First-principles data

Crystal; Space group; Case; Functional; Remark; DOS near EF (about ±0.4 eV) [states/eV per atom]
YNi2GeP; I4mm; arsenic substitutional on germanium, substitution level 1/5; DFT-PBEsol; -; 0.482
Sc3AsS2; P-3m1; P substituting for As, 1 in 4; DFT-HSE06; -; 0.353
In4Ga3AlSe8; P-42m; neutral aluminum antisite on the indium site, 32-atom simulation cell; DFT-r2SCAN; -; 0.112
TiAl2; I4/mmm; neutral titanium antisite on the aluminum site, 27-atom simulation cell; rSCAN; -; 0.586
Ti4RuNi3; P4/mmm; -; DFT-PBEsol; -; 1.192
TiPdTe4; P-3m1; zirconium substitutional on titanium, substitution level 1/4; SCAN+rVV10; -; 0.545
copper germanium selenide; P31m; -; DFT-HSE06; -; 0.197
Mo; Im-3m; Pd substituting for Mo, 1 in 32; HSE12s; doubtful; 0.514